Simulation summary

PBEsol + Landauer transport predicts that Mo-doped Σ27 (115)[1-10] symmetric tilt grain boundary in fcc Cu (substituted for Cu, areal solute concentration 1.0 atoms/nm²) (remark: the same calculation in r2SCAN missed its lab check on pure metals' clean boundaries; may depend on the cell's size; what a magnetic solute adds depends strongly on the functional; the functionals differ on the solute's moment; may not be converged; the boundary changed form in its last relaxation; its magnetic state is unsure) has an additional specific resistance due to the solute of 0.301 fΩ m², a resistance-area product of 0.423 fΩ m², an average reflection probability R of 32.4 % and a Landauer conductance per unit area of 0.7657 ×10¹⁵ S/m².
PBEsol + Landauer transport predicts that Sn at the Σ3 symmetric tilt GB (coherent twin, plane (112), axis [1-10]) in bcc W (substituted for W, areal solute concentration 1.36 atoms/nm²) (remark: the same calculation in r2SCAN missed its lab check on pure metals' clean boundaries; the functionals differ widely on the added resistance; may not be converged) has an additional specific resistance due to the solute of 0.204 fΩ m², a resistance-area product of 1.17 fΩ m², an average reflection probability R of 51.8 % and a Landauer conductance per unit area of 0.4440 ×10¹⁵ S/m².
LAK + Landauer transport gives P at the (114)[1-10] Σ9 STGB of fcc Rh (substituted for Rh, areal solute concentration 0.82 atoms/nm²) (remark: the same calculation in r2SCAN missed its lab check on pure metals' clean boundaries; may not be converged) an additional specific resistance due to the solute of 0.045 fΩ m², a resistance-area product of 0.444 fΩ m², an average reflection probability R of 51.5 % and a Landauer conductance per unit area of 1.160 ×10¹⁵ S/m².
r²SCAN + Landauer transport predicts that F at the (11-22)[1-100] symmetric tilt grain boundary in hcp Ru (substituting for Ru, 4.23 solute atoms per nm²) (remark: this method missed its lab check on pure metals' clean boundaries; may not be converged) has an additional specific resistance due to the solute of 0.295 fΩ m², a resistance-area product of 0.687 fΩ m², an average reflection probability R of 53.5 % and a Landauer conductance per unit area of 0.7795 ×10¹⁵ S/m².
LAK + Landauer transport predicts that the silver-containing Σ = 7 (321)[-111] symmetrical tilt boundary in face-centred cubic Ir (substituted for Ir, areal solute concentration 3.62 atoms/nm²) (remark: the same calculation in r2SCAN missed its lab check on pure metals' clean boundaries; the solute changed the boundary's structure; the functionals differ widely on the added resistance; may not be converged) has an additional specific resistance due to the solute of -0.119 fΩ m², a resistance-area product of 0.698 fΩ m², an average reflection probability R of 57.9 % and a Landauer conductance per unit area of 0.8302 ×10¹⁵ S/m².
PBEsol + Landauer transport gives Mn at the bcc Mo Σ5(001) twist boundary (substituted for Mo, areal solute concentration 2.01 atoms/nm²) (remark: the same calculation in r2SCAN missed its lab check on pure metals' clean boundaries; what a magnetic solute adds depends strongly on the functional; the functionals differ on the solute's moment; may not be converged) an additional specific resistance due to the solute of 0.020 fΩ m², a resistance-area product of 1.09 fΩ m², an average reflection probability R of 58.1 % and a Landauer conductance per unit area of 0.5335 ×10¹⁵ S/m².